gaseous Hf(NMe2)3(OSiH3)⁻, doublet, anion of: tris(dimethylamido)(siloxo)hafnium | ωB97X-D3(BJ) (remark: the ion is at best metastable) | Hirshfeld partial charge on hafnium 0.52 e | minimum q$_{Hirshfeld}$ among the NMe₂ ligands -0.39 e | most positive Hirshfeld partial charge on a single N(CH3)2 ligand -0.32 e | HPA charge on the siloxo ligand -0.50 e | Hirshfeld ρ$_{s}$(Hf) 0.73 | lowest Hirshfeld spin population of any NMe2 ligand 0.04